[rev-vdW-DF2//r²SCAN+rVV10] clean GaAs (111)A substrate with the (2×2) surface structure, neutral Al atom on Ga's site, 1.66 nm² slab cell (remark: r2SCAN+rVV10 missed its lab check): segregation energy from the fifth atomic layer to the top atomic layer (negative if favourable) = 0.28 eV, segregation energy from the fifth atomic layer to the third atomic layer (negative if favourable) = 0.00 eV
[rev-vdW-DF2//r²SCAN+rVV10] clean GaAs (111)A substrate with the (2×2) surface structure, neutral Si atom on Ga's site, 1.66 nm² slab cell (remark: r2SCAN+rVV10 missed its lab check): segregation energy from the fifth atomic layer to the top atomic layer (negative if favourable) = -0.17 eV, segregation energy from the fifth atomic layer to the third atomic layer (negative if favourable) = -0.17 eV
[RPBE//r²SCAN+rVV10] H-terminated 4H-SiC(000-1), neutral S atom on C's site, periodic cell with a 0.98 nm² cross section (remark: r2SCAN+rVV10 missed its lab check; other bonds change too; the dopant has lost some of that site's bonds): segregation energy from the fifth atomic layer to the top atomic layer (negative if favourable) = -1.89 eV
[RPBE//r²SCAN+rVV10] clean GaN(11-20), neutral Si atom on Ga's site, 1.14 nm² cell (remark: r2SCAN+rVV10 missed its lab check; the reference has a trapped carrier, so it depends on that one's depth): segregation energy from the fifth atomic layer to the top atomic layer (negative if favourable) = -0.40 eV, segregation energy from the fifth atomic layer to the second atomic layer (negative if favourable) = -0.59 eV, segregation energy from the fifth atomic layer to the third atomic layer (negative if favourable) = -0.35 eV, segregation energy from the fifth atomic layer to the fourth atomic layer (negative if favourable) = -0.15 eV
[r²SCAN+rVV10] H-covered 4H-SiC(0001), neutral Sn atom on Si's site, 0.98 nm² slab cell (remark: this method missed its lab check): segregation energy from the fifth atomic layer to the top atomic layer (negative if favourable) = -0.64 eV, segregation energy from the fifth atomic layer to the third atomic layer (negative if favourable) = -0.16 eV
[r²SCAN+rVV10] H-covered 4H-SiC(0001), neutral P atom on Si's site, 0.98 nm² slab cell (remark: this method missed its lab check): segregation energy from the fifth atomic layer to the top atomic layer (negative if favourable) = -0.24 eV, segregation energy from the fifth atomic layer to the third atomic layer (negative if favourable) = -0.05 eV, segregation energy from the fifth atomic layer to the top atomic layer, with that site's H gone to the gas as ½ H2 (negative if favourable) = -1.23 eV
[rev-vdW-DF2//r²SCAN+rVV10] bare GaN(11-20) surface, neutral O atom on N's site, 1.14 nm² slab cell (remark: r2SCAN+rVV10 missed its lab check; may include the trapping of the dopant's carrier): segregation energy from the fifth atomic layer to the top atomic layer (negative if favourable) = -1.09 eV, segregation energy from the fifth atomic layer to the third atomic layer (negative if favourable) = -0.16 eV, segregation energy from the fifth atomic layer to the fourth atomic layer (negative if favourable) = 0.00 eV
[RPBE//r²SCAN+rVV10] H-covered 4H-SiC(11-20), neutral N atom on C's site, 1.07 nm² cell (remark: r2SCAN+rVV10 missed its lab check; may include the trapping of the dopant's carrier): segregation energy from the fifth atomic layer to the top atomic layer (negative if favourable) = 0.27 eV, segregation energy from the fifth atomic layer to the third atomic layer (negative if favourable) = 0.04 eV, segregation energy from the fifth atomic layer to the fourth atomic layer (negative if favourable) = 0.00 eV, segregation energy from the fifth atomic layer to the top atomic layer, with that site's H gone to the gas as ½ H2 (negative if favourable) = -1.67 eV
[HSE06-D3(BJ)//r²SCAN+rVV10] clean (11-20) surface of AlN, neutral Si atom on Al's site, periodic cell with a 1.07 nm² cross section (remark: r2SCAN+rVV10 missed its lab check; the reference has a trapped carrier, so it depends on that one's depth): segregation energy from the fifth atomic layer to the top atomic layer (negative if favourable) = -1.54 eV, segregation energy from the fifth atomic layer to the second atomic layer (negative if favourable) = -0.84 eV, segregation energy from the fifth atomic layer to the third atomic layer (negative if favourable) = -0.50 eV
[r²SCAN+rVV10] clean (11-20) surface of AlN, neutral Y atom on Al's site, periodic cell with a 1.07 nm² cross section (remark: this method missed its lab check): segregation energy from the fifth atomic layer to the top atomic layer (negative if favourable) = -2.54 eV, segregation energy from the fifth atomic layer to the second atomic layer (negative if favourable) = -0.39 eV, segregation energy from the fifth atomic layer to the third atomic layer (negative if favourable) = -0.23 eV, segregation energy from the fifth atomic layer to the fourth atomic layer (negative if favourable) = 0.04 eV
[rev-vdW-DF2//r²SCAN+rVV10] H-covered 4H-SiC(11-20), neutral B atom on Si's site, 1.07 nm² slab cell (remark: r2SCAN+rVV10 missed its lab check; may include the trapping of the dopant's carrier): segregation energy from the fifth atomic layer to the top atomic layer (negative if favourable) = -0.61 eV, segregation energy from the fifth atomic layer to the third atomic layer (negative if favourable) = 0.02 eV, segregation energy from the fifth atomic layer to the fourth atomic layer (negative if favourable) = -0.01 eV, segregation energy from the fifth atomic layer to the top atomic layer, with that site's H gone to the gas as ½ H2 (negative if favourable) = -1.83 eV
[r²SCAN+rVV10] H-covered 4H-SiC(0001), neutral Ge atom on Si's site, 0.98 nm² slab cell (remark: this method missed its lab check): segregation energy from the fifth atomic layer to the top atomic layer (negative if favourable) = -0.20 eV, segregation energy from the fifth atomic layer to the third atomic layer (negative if favourable) = 0.01 eV
[HSE06-D3(BJ)//r²SCAN+rVV10] clean GaN(11-20), neutral Al atom on Ga's site, 1.14 nm² cell (remark: r2SCAN+rVV10 missed its lab check): segregation energy from the fifth atomic layer to the top atomic layer (negative if favourable) = 0.31 eV, segregation energy from the fifth atomic layer to the second atomic layer (negative if favourable) = -0.04 eV, segregation energy from the fifth atomic layer to the third atomic layer (negative if favourable) = 0.03 eV, segregation energy from the fifth atomic layer to the fourth atomic layer (negative if favourable) = -0.01 eV
[HSE06-D3(BJ)//r²SCAN+rVV10] clean (11-20) surface of AlN, neutral In atom on Al's site, periodic cell with a 1.07 nm² cross section (remark: r2SCAN+rVV10 missed its lab check): segregation energy from the fifth atomic layer to the top atomic layer (negative if favourable) = -0.65 eV, segregation energy from the fifth atomic layer to the second atomic layer (negative if favourable) = -0.02 eV, segregation energy from the fifth atomic layer to the third atomic layer (negative if favourable) = -0.11 eV, segregation energy from the fifth atomic layer to the fourth atomic layer (negative if favourable) = 0.03 eV